NH2/H-terminated Si(100)-(2×1) (one of each per dimer, all NH2 on the same side of the dimer row), reaction N-H* + AlMe3 → N-AlMe2* + CH4 (first ligand exchange), in-plane supercell area of 1.18 nm² / rev-vdW-DF2//r²SCAN+rVV10 (remark: not checked against measurements) / reactant adsorption energy (negative if bound) -1.28 eV / overall reaction energy ΔE (isolated reactants → isolated products) -1.23 eV / reaction energy from separated reactants to separated products at the most favorable site found -2.03 eV / reaction energy ΔEr before product desorption, referenced to the separated reactants -1.41 eV / E_des of the gas-phase product 0.18 eV